First-principles data

formula  symmetry  theory  bulk modulus B [GPa]
AlPt2SrSi  P4/nmm, tetragonal  r2SCAN meta-GGA  116